Computed values

With r²SCAN, we obtain for Zr4ZnGeC2 (P-6m2) an absorption of a small sphere in water (400 to 700 nm) of 16 μm²/μm³ and an absorption of a small sphere in water (700 to 1350 nm) of 7.1 μm²/μm³.
Calculations on orthorhombic Cs$_4$AgI$_3$ (cesium silver iodide) (Cmmm) with r²SCAN+rVV10 yield a mean electron mass of 0.97 m_e.
With r²SCAN, we obtain for Ta2MoCo (Fm-3m) a states at the Fermi level per eV per atom of its element (Ta 5d) of 0.56, a states at the Fermi level per eV per atom of its element (Mo 4d) of 0.40 and a states at the Fermi level per eV per atom of its element (Co 3d) of 0.29.
Calculations on tetragonal Fe$_6$AlSi (iron aluminum silicide) (P4/mmm) with r²SCAN yield a magnetisation of 1.79 T and a spin polarisation at Fermi level of -41 %. In experiments on Fe3Al0.5Si0.5 (alloy), the saturation moment per atom is 1.38 μB (10 K, spontaneous magnetisation, vibrating sample magnetometer).
Calculations on RbMnGaF6 (P312) with r²SCAN+U yield an other spins edge below the valence band top of 2.95 eV and an other spins edge above the conduction band bottom of 0.25 eV.
With r²SCAN, we obtain for tetragonal intermetallic Sr$_5$Zn$_3$ (P4/mmm) an absorption of a small sphere in water (400 to 700 nm) of 49 μm²/μm³ and an absorption of a small sphere in water (700 to 1350 nm) of 7.2 μm²/μm³.
With r²SCAN, we obtain for tetragonal intermetallic Ti$_2$TaRh$_3$ (P4/mmm) a bulk modulus of 224 GPa.
Calculations on orthorhombic As$_3$P (Pmm2) with r²SCAN yield a field gradient Vzz (P) of 2.46 ×10²¹ V/m² and a field gradient's asymmetry (P) of 0.86.